Crystal  Space group  System  Functional  Remark  Result
hafnium zirconium oxide (HfZrO4)  Pc, no. 7  Mg_Hf–V_O complex, O site, 2 Hf + 1 Zr neighbours at a mean 2.11 Å, net moment 0 μB at charge +2 and 1 μB at charge +1  DFT (r2SCAN)  one charge is never the lowest (negative U); one vibration describes it poorly; from an extrapolated curve; such values missed their lab check  Huang Rhys factor (charge +2, from the geometry of charge +1) 36; Huang Rhys factor (charge +1, from the geometry of charge +2) 150
yttrium platinum germanide (YPtGe2)  Immm, no. 71  crystal structure from r²SCAN, cell edges a, b, c in order of increasing length  DFT (PBEsol)  -  mean Fermi velocity 5.66 ×10⁵ m/s
monoclinic HfO2  -  Fe_i defect, N↑ − N↓ equivalent to 3 μB at q = +1 and 2 μB at q = 0  DD-r²SCAN  the host also self-traps holes; such values missed their lab check  vertical emission energy if radiative (hole capture at charge 0) 4.14 eV
ZrSi2  Cmcm  free-standing 0.93 nm diameter [100] nanowire, 15 atoms per repeat, as Zr5Si10  RPBE on rescaled r²SCAN geometries  not checked against measurements; partly reconstructed from the ideal cut  excess energy over the bulk crystal (0 K) 0.714 eV/atom; excess energy per nominal surface area (0 K) 1.57 J/m²